First-principles data

clean Ru(0001), (2,4-dimethylpentadienyl)(ethylcyclopentadienyl)ruthenium adsorbed on a full inhibitor layer of pyridine (bound by pyridine → pyridine*; 2.5 per nm²), less one molecule per cell,, 1.57 nm² cell, gas at 10 Pa; transition-state theory on optB88-vdW//r2SCAN+rVV10 (remark: not checked against measurements; with estimated vibrations); log10 of the equilibrium fractional coverage by the intact molecule, ignoring reactions (250 °C) -1.7